DFT results

With HSE06 hybrid DFT, we obtain for HfZr2TiO8 in Imm2 a theoretical E_gap of 4.18 eV.
With r2SCAN meta-GGA, we obtain for a (101) slab of Ti5Co4Al in P4/mmm (8.5 Å film) (remark: doubtful) a theoretical E_gap of 0.00 eV.
With HISS, we obtain for Ca3YZr2N6 in C2/m a theoretical E_gap of 0.00 eV.
Calculations on a (010) slab of ordered Hf0.5Ti0.5Ni in P2_1/m (4.0 Å film) with r2SCAN meta-GGA yield a theoretical E_gap of 0.00 eV.
Calculations on ordered RhAl0.5Ga0.5 in P2_1 with revTPSS yield a theoretical E_gap of 0.00 eV.
With DFT (PBEsol), we obtain for Co2VSi2 in I4/mmm a theoretical E_gap of 0.00 eV.
With HSE12, we obtain for ordered Ga0.5Al0.5Bi in I-42d a theoretical E_gap of 0.00 eV.
With MS-PBEl, we obtain for the (010) surface of ScWO4 in Cmmm (6.9 Å film) a theoretical E_gap of 0.00 eV.
With r2SCAN meta-GGA, we obtain for a (100) slab of B11 TiAu (9.9 Å film) a theoretical E_gap of 0.00 eV.
With HSE06 hybrid DFT, we obtain for a (110) slab of D4 AgSbTe2 (12.0 Å film) a theoretical E_gap of 0.65 eV. As measured, bulk AgSbTe2 (Fm-3m) has a band gap of 0.01 eV (very narrow gap, indirect).
Calculations on a (110) slab of CaMgAu2 in P4/mmm (7.2 Å film) with r2SCAN meta-GGA yield a theoretical E_gap of 0.00 eV.
With HISS, we obtain for a (100) slab of In3Sn in I4/mmm (7.0 Å film) a theoretical E_gap of 0.00 eV.
With GW (G0W0@r2SCAN), we obtain for SiGeS2 in C2 a theoretical E_gap of 1.29 eV.
With HSE06 hybrid DFT, we obtain for a (10-10) slab of Ag5Se in P-62m (4.4 Å film) a theoretical E_gap of 0.00 eV.
With HSE06 hybrid DFT, we obtain for a (010) slab of LiO3 in Imm2 (12.4 Å film) a theoretical E_gap of 0.00 eV.
Calculations on a (010) slab of Pb2SnS3 in Pmmn (12.4 Å film) with HSEsol yield a theoretical E_gap of 1.11 eV.